We ran PBEsol ΔSCF on HSE06 geometries on a Hf atom (bonded to 5 O at 1.98 to 2.25 Å; 2.3 Å from the defect's centre; 2.0 Å into the amorphous HfO2 from the interface) at an O vacancy (charge +2; 3.1 Å into the amorphous HfO2 from the interface) in a stack of amorphous HfO2/amorphous Al2O3 heterostructure (remark: atoms' shifts narrowly missed their lab check; one small model of the interface; the frozen core made Hf's shifts 21% too large in test molecules) and found that its Hf 4f binding energy shift relative to the average inside the defect-free amorphous HfO2 is 1.11 eV, its Hf 4f ΔBE (initial-state part, ref. mean BE inside a-HfO2 without the defect) is 1.01 eV and its Hf 4f final-state shift, referenced to the mean peak position in the interior of the pristine amorphous HfO2 is 0.10 eV.

We ran r2SCAN ΔSCF on W on Hf's site next to interstitial O in monoclinic HfO2 (P21/c) (charge 0, atom: Hf with 8 O at 2.05 to 2.34 Å, 2.2 Å from the defect) (remark: such values missed their lab check, which had only other elements; the frozen core may make Hf's shifts 10 to 20% too large) and found that its Hf 4f binding energy shift with respect to the pristine bulk is 0.34 eV, its initial-state contribution to the Hf 4f core-level shift relative to the perfect crystal is 0.45 eV and its core-hole screening component of the hafnium 4f XPS chemical shift vs. the defect-free crystal is -0.11 eV.

We ran LAK ΔSCF on r2SCAN geometries on a Hf atom (bonded to 7 O at 2.03 to 2.82 Å; 3.0 Å from the defect's centre; 2.8 Å into the amorphous HfO2 from the electrode's outer plane) at F on N's site (in the electrode's outer plane) in a stack of amorphous HfO2 sandwiched between TiN(001) electrodes with 5.2 additional O atoms/nm² (remark: atoms' shifts narrowly missed their lab check; one small model of the interface; the stack has a lower, rebuilt form; includes a wider rearrangement of the stack; atoms move off their sites; a final state screened by an electron from the metal, up to 1 eV under the poorly screened one; the shift's zero is unsure by a few tenths of an eV; the frozen core made Hf's shifts 21% too large in test molecules) and found that its Hf 4f binding energy shift with respect to the average in defect-free amorphous HfO2 at 3–5.5 Å from the metal is 0.31 eV.

When a Hf atom (bonded to 7 O at 2.03 to 2.22 Å; 6.1 Å into the amorphous Hf0.5Zr0.5O2 from the interface) in a stack of amorphous Hf0.5Zr0.5O2 on amorphous SiO2 is calculated with r2SCAN ΔSCF on HSE06 geometries (remark: atoms' shifts narrowly missed their lab check; one small model of the interface; the frozen core made Hf's shifts 21% too large in test molecules), the Hf 4f core-electron binding energy shift (ΔCEBE), with the a-Hf0.5Zr0.5O2 interior average set to zero is -0.12 eV.

When a Hf atom (bonded to 6 O at 2.07 to 2.33 Å; 2.0 Å from the defect's centre; 1.4 Å into the monoclinic HfO2 from the interface) at an O vacancy (charge 0; 1.5 Å into the monoclinic HfO2 from the interface) in a stack of monoclinic HfO2(001) film on an amorphous SiO2 substrate is calculated with PBEsol ΔSCF on HSE06 geometries (remark: atoms' shifts narrowly missed their lab check; one small model of the interface; the frozen core made Hf's shifts 21% too large in test molecules), the Hf 4f BE shift vs. the same atom without the defect is -0.36 eV, the contribution of initial-state effects to the hafnium 4f XPS shift compared with the same atom without the defect is 0.14 eV and the final-state (screening) contribution to the Hf 4f binding energy shift relative to the same atom in the defect-free structure is -0.50 eV.

We ran r2SCAN ΔSCF on HSE06+D3(BJ) geometries on a Hf atom (bonded to 5 O at 1.96 to 2.11 Å; 3.3 Å from the defect's centre; 2.1 Å into the amorphous HfO2 from the interface) at an O dangling bond (backed by one Hf) (charge +1; 2.4 Å into the amorphous HfO2 from the interface) in a stack of amorphous HfO2 on monolayer MoS2 (remark: atoms' shifts narrowly missed their lab check; one small model of the interface; atoms move off their sites; the frozen core made Hf's shifts 21% too large in test molecules) and found that its Hf 4f BE shift vs. the same atom without the defect is 0.04 eV.

We ran r2SCAN ΔSCF on a defect pair of an O vacancy and a F substitutional on O (V_O–F_O) in ordered Hf0.5Zr0.5O2 (Pc, no. 7) (polar orthorhombic phase, Hf and Zr in alternate (001) planes, charge +1, on the O site with 2 Hf at 2.12 to 2.24 Å and 2 Zr at 2.15 to 2.26 Å and the O site with 2 Hf at 2.04 to 2.13 Å and 1 Zr at 2.17 Å, atom: Hf with 5 O at 2.09 to 2.15 Å and 1 F at 2.15 Å, 2.0 Å from the defect) (remark: such values missed their lab check, which had only other elements; the frozen core may make Hf's shifts 10 to 20% too large) and found that its Hf 4f binding energy shift with respect to the pristine bulk is -0.09 eV, its initial-state contribution to the Hf 4f core-level shift relative to the perfect crystal is 0.30 eV and its core-hole screening component of the hafnium 4f XPS chemical shift vs. the defect-free crystal is -0.39 eV.

When a Hf atom (bonded to 7 O at 2.04 to 2.63 Å; 3.1 Å into the amorphous HfO2 from the interface) in a stack of amorphous HfO2/amorphous InGaZn4O7 heterostructure is calculated with r2SCAN ΔSCF on HSE06 geometries (remark: atoms' shifts narrowly missed their lab check; one small model of the interface; the frozen core made Hf's shifts 21% too large in test molecules), the Hf 4f core-electron binding energy shift (ΔCEBE), with the a-HfO2 interior average set to zero is -0.13 eV.

We ran PBEsol ΔSCF on HSE06 geometries on a Hf atom (bonded to 5 O at 1.99 to 2.14 Å; 2.6 Å into the amorphous HfO2 from the SiO2/HfO2 interface nearest the channel's lower face) in a stack of Al-doped HfO2/SiO2 on Si(001) (remark: atoms' shifts narrowly missed their lab check; one small model of the interface; a final state kept from drawing electrons into an empty level; the frozen core made Hf's shifts 21% too large in test molecules) and found that its Hf 4f core-electron binding energy shift (ΔCEBE), with the a-HfO2 interior average set to zero is -0.08 eV, its initial-state contribution to the Hf 4f core-level shift relative to the mean line inside the amorphous HfO2 is -0.18 eV and its final-state (relaxation) component of the Hf 4f chemical shift referenced to the mean peak position inside the amorphous HfO2 is 0.10 eV.

We ran HSE06 ΔSCF on a Hf atom (bonded to 5 O at 1.95 to 2.15 Å and 1 F at 2.17 Å; bonded to the added F; 1.5 Å into the amorphous HfO2 from the interface) at an O vacancy with added F (charge +1; 0.6 Å into the amorphous In3GaZn2O8 from the interface) in a stack of amorphous HfO2/amorphous In3GaZn2O8 heterostructure (remark: atoms' shifts narrowly missed their lab check; one small model of the interface; includes a wider rearrangement of the stack; the frozen core made Hf's shifts 21% too large in test molecules) and found that its Hf 4f BE shift vs. the same atom without the defect is 0.42 eV.

When a Hf atom (bonded to 6 O at 2.02 to 2.25 Å; 0.6 Å into the amorphous HfO2 from the interface) in a stack of amorphous HfO2/amorphous In2O3 heterostructure is calculated with r2SCAN ΔSCF on HSE06 geometries (remark: atoms' shifts narrowly missed their lab check; one small model of the interface; the frozen core made Hf's shifts 21% too large in test molecules), the Hf 4f core-electron binding energy shift (ΔCEBE), with the a-HfO2 interior average set to zero is -0.10 eV.

We ran HSE06 ΔSCF on HSE06+D3(BJ) geometries on a Hf atom (bonded to 7 O at 2.03 to 2.30 Å; 2.3 Å into the amorphous HfO2 from the interface) in a stack of a-HfO2 on monolayer WS2 (remark: atoms' shifts narrowly missed their lab check; one small model of the interface; the frozen core made Hf's shifts 21% too large in test molecules) and found that its Hf 4f core-electron binding energy shift (ΔCEBE), with the a-HfO2 interior average set to zero is 0.09 eV.

When Hf on Al's site next to interstitial H in alpha-Al2O3 (R-3c) (charge 0, atom: Hf with 1 H at 1.73 Å and 6 O at 2.01 to 2.18 Å, part of the defect) is calculated with HSE06 ΔSCF on r2SCAN geometries (remark: such values missed their lab check, which had only other elements; the frozen core may make Hf's shifts 10 to 20% too large), the Hf 4f core-level binding energy shift relative to substitutional Hf on the Al site in charge state +1 is -1.62 eV.

We ran r2SCAN ΔSCF on HSE06+D3(BJ) geometries on a Hf atom (bonded to 8 O at 1.93 to 2.74 Å; 1.9 Å from the defect's centre; 2.9 Å into the amorphous HfO2 from the interface) at an O dangling bond (backed by two Hf) (charge -1; 1.5 Å into the amorphous HfO2 from the interface) in a stack of a-HfO2 on monolayer WSe2 (remark: atoms' shifts narrowly missed their lab check; one small model of the interface; the frozen core made Hf's shifts 21% too large in test molecules) and found that its Hf 4f binding energy shift relative to the average inside the defect-free amorphous HfO2 is 0.08 eV.